| formula | space group | system | functional | remark | surface energy [J/m2] | observed |
|---|---|---|---|---|---|---|
| Mg-Pb compound MgPb | R$\bar{3}$m | (11$\bar{2}$0) facet, film thickness 8.9 Å | r2SCAN meta-GGA | - | 0.55 | - |
| MgZnO2 | P3m1 | (11-20) surface, 4.9 Å film | PBEsol+D3 | doubtful: it includes the strain energy of another functional's geometry | 1.64 | - |
| InGaPAs(11$\bar{2}$0) slab | R3m | film thickness 6.2 Å | MACE-MPA-0 (machine-learned potential) | - | 0.52 | - |
| cobalt (Co) | Fm$\bar{3}$m | (111) facet, film thickness 22.1 Å | DFT (PBEsol) | - | 2.51 | Co (Fm-3m): mean surface energy 2.282 J/m² (high temperature, near melting point) |
| hafnium tin sulfide (HfSnS$_4$) | I4$_1$/a | (110) facet, film thickness 4.4 Å | WC | doubtful: it includes the strain energy of another functional's geometry | 0.31 | - |
| ordered Ta$_{0.5}$Nb$_{0.5}$N(100) slab | Amm2 | film thickness 7.4 Å | PET-OMat-S (machine-learned potential) | - | 2.69 | - |
| Fe2CoNiB2 | Fmm2 | (110) surface, 5.3 Å film | DFT (PBE) | doubtful: it includes the strain energy of another functional's geometry | 2.57 | - |
| silver bismuth sulfide (AgBiS$_2$) | R$\bar{3}$m | (11$\bar{2}$0) facet, film thickness 8.0 Å | DFT (PBE) | doubtful: it includes the strain energy of another functional's geometry | 0.35 | - |
| B$_4$N$_3$P(11$\bar{2}$0) slab | P3m1 | film thickness 6.7 Å | DFT (PBEsol) | - | 0.48 | - |
| In2GaAsSb2 | Imm2 | (010) surface, 8.6 Å film | DFT (PBEsol) | - | 0.43 | - |
| CrSi2-type tantalum digermanide(0001) slab | - | film thickness 17.9 Å | DFT (PBEsol) | - | 1.98 | - |
| AgAuSSe | R3m | (11-20) surface, 6.0 Å film | DFT (PBEsol) | doubtful: it includes the strain energy of another functional's geometry | 0.15 | - |
| Hf$_4$CN(010) slab | Cmmm | film thickness 11.4 Å | DFT (PBE) | - | 2.11 | - |
| Co-Ag compound CoAg | P$\bar{6}$m2 | (11$\bar{2}$0) facet, film thickness 9.2 Å | DFT-LDA | - | 1.32 | - |
| iron germanide (Fe$_3$Ge$_2$) | P$\bar{6}$m2 | (11$\bar{2}$0) facet, film thickness 7.9 Å | DFT (PBEsol) | - | 1.82 | - |
| ordered W$_{0.6}$Mo$_{0.4}$(110) slab | C2/m | film thickness 12.6 Å | DFT (PBE) | doubtful: it includes the strain energy of another functional's geometry | 3.26 | - |